Computed values

| Crystal | Symmetry | System | Method | Density of states within about 0.4 eV of the Fermi level [states/eV per atom] |
|---|---|---|---|---|
| AuCu2Ni | P2/m, monoclinic | Li-on-Au substitution, 25% Li-doped | PBE+SOC | 0.587 |